{"compound": "MnCoPd2Ni8", "space_group": "#107", "method": "r²SCAN", "electronic DOS in a window of about ±0.4 eV centered on the Fermi energy [states/eV per atom]": 0.948, "spin polarisation of the electronic states near the Fermi level [%]": -66.19, "shear modulus (VRH average) [GPa]": 87.44, "polycrystalline Young's modulus (Hill) [GPa]": 228.4, "maximum spin magnetic moment on a single atom [Bohr magnetons]": 3.739, "energy relative to the composition-weighted average of CoPdNi4 and MnPdNi4 in their P4mm forms [meV per atom]": -16.70}
{"compound": "CaMg5Sc4", "space_group": "#123", "system": "Lu_Sc defect (next to 8 Mg and 6 Sc), substituted fraction x = 1/16", "method": "r²SCAN", "electronic DOS in a window of about ±0.4 eV centered on the Fermi energy [states/eV per atom]": 0.947}
{"compound": "L12-ordered Au3Cu", "system": "Rh_Au defect, substituted fraction x = 1/24", "method": "optB86b-vdW", "electronic DOS in a window of about ±0.4 eV centered on the Fermi energy [states/eV per atom]": 0.303}
{"compound": "Mg14YSn", "space_group": "Amm2", "method": "r2SCAN+D3(BJ)-ATM", "electronic DOS in a window of about ±0.4 eV centered on the Fermi energy [states/eV per atom]": 0.438}
{"compound": "TiCuB", "space_group": "#63", "method": "SOGGA", "electronic DOS in a window of about ±0.4 eV centered on the Fermi energy [states/eV per atom]": 0.324}
{"compound": "Y8Ge3PS4", "space_group": "#166", "method": "HSE06", "electronic DOS in a window of about ±0.4 eV centered on the Fermi energy [states/eV per atom]": 0.156}
{"compound": "CsCl-type cobalt monosilicide", "system": "W_Co defect, 12.5% W-doped", "method": "r2SCAN+SOC", "electronic DOS in a window of about ±0.4 eV centered on the Fermi energy [states/eV per atom]": 0.312, "total magnetic moment per cell [Bohr magnetons]": 5.076, "maximum spin magnetic moment on a single atom [Bohr magnetons]": 0.967, "maximum absolute site-resolved orbital moment m_orb [Bohr magnetons]": 0.022}
{"compound": "HfTa4Nb2C7", "space_group": "#12", "method": "r2SCAN+SOC", "electronic DOS in a window of about ±0.4 eV centered on the Fermi energy [states/eV per atom]": 0.296}
{"compound": "Ta5Pd2", "space_group": "#139", "method": "PBEsol", "electronic DOS in a window of about ±0.4 eV centered on the Fermi energy [states/eV per atom]": 0.842}
{"compound": "Ni9Zn2Sb", "space_group": "#123", "system": "Pb_Sb defect, substituted fraction x = 1/4", "method": "r²SCAN", "electronic DOS in a window of about ±0.4 eV centered on the Fermi energy [states/eV per atom]": 0.761, "spin polarisation of the electronic states near the Fermi level [%]": -48.96, "total magnetic moment per cell [Bohr magnetons]": 12.21, "maximum spin magnetic moment on a single atom [Bohr magnetons]": 0.556}
{"compound": "Au5Ga2Sn2", "space_group": "#2", "method": "r²SCAN", "electronic DOS in a window of about ±0.4 eV centered on the Fermi energy [states/eV per atom]": 0.321}
{"compound": "BaAu3Ge", "space_group": "#129", "method": "r2SCAN+D3(BJ)", "electronic DOS in a window of about ±0.4 eV centered on the Fermi energy [states/eV per atom]": 0.361}
{"compound": "Hf4ZnGa", "space_group": "#124", "system": "Tl_Ga defect, substituted fraction x = 1/4", "method": "PBEsol", "electronic DOS in a window of about ±0.4 eV centered on the Fermi energy [states/eV per atom]": 1.056}
{"compound": "Pd5SnSe", "space_group": "#123", "system": "Mn_Sn defect, substituted fraction x = 1/4", "method": "r²SCAN", "electronic DOS in a window of about ±0.4 eV centered on the Fermi energy [states/eV per atom]": 0.490, "spin polarisation of the electronic states near the Fermi level [%]": -0.91, "total magnetic moment per cell [Bohr magnetons]": 4.956, "maximum spin magnetic moment on a single atom [Bohr magnetons]": 4.439}
{"compound": "BaAuZnIn", "space_group": "#160", "method": "PBEsol", "electronic DOS in a window of about ±0.4 eV centered on the Fermi energy [states/eV per atom]": 0.647}
{"compound": "Rh2NiInB", "space_group": "P2/m", "method": "HSEsol", "electronic DOS in a window of about ±0.4 eV centered on the Fermi energy [states/eV per atom]": 0.158}
{"compound": "Hf2NbAg", "space_group": "#123", "system": "neutral V_Hf defect, 32 atoms/cell", "method": "r2SCAN+D3(BJ)-ATM+SOC", "electronic DOS in a window of about ±0.4 eV centered on the Fermi energy [states/eV per atom]": 0.968}
{"compound": "SrYPb6", "space_group": "#225", "system": "Sn_Pb defect, substituted fraction x = 1/24", "method": "r²SCAN", "remark": "doubtful", "electronic DOS in a window of about ±0.4 eV centered on the Fermi energy [states/eV per atom]": 0.425}
{"compound": "Mg2ScPd3", "space_group": "#123", "system": "neutral H_i defect, 24 atoms/cell", "method": "r²SCAN", "electronic DOS in a window of about ±0.4 eV centered on the Fermi energy [states/eV per atom]": 0.410}
{"compound": "MgCu2O3", "space_group": "Pmmn", "system": "Na substituting for Cu, 12.5% Na", "method": "r2SCAN+D3(BJ)", "electronic DOS in a window of about ±0.4 eV centered on the Fermi energy [states/eV per atom]": 0.345}
{"compound": "UAu2Al", "space_group": "#62", "method": "HSE06", "remark": "not the ground state", "electronic DOS in a window of about ±0.4 eV centered on the Fermi energy [states/eV per atom]": 0.506, "spin polarisation of the electronic states near the Fermi level [%]": 15.75, "maximum spin magnetic moment on a single atom [Bohr magnetons]": 2.534}
{"compound": "Sc3Pd2Zn7", "space_group": "#12", "system": "neutral Sc_Zn defect (site 2 of 3), 36 atoms/cell", "method": "HSE06", "electronic DOS in a window of about ±0.4 eV centered on the Fermi energy [states/eV per atom]": 0.523}
{"compound": "ZrTa5Mo6", "space_group": "#12", "system": "neutral V_Ta defect (site 2 of 3), 24 atoms/cell", "method": "PBEsol", "remark": "doubtful: it relaxed to a cell whose proportions differ from the given one's by over 8%", "electronic DOS in a window of about ±0.4 eV centered on the Fermi energy [states/eV per atom]": 0.951}
{"compound": "Pd4Ag3Te", "space_group": "#139", "method": "BEEF-vdW", "electronic DOS in a window of about ±0.4 eV centered on the Fermi energy [states/eV per atom]": 0.439}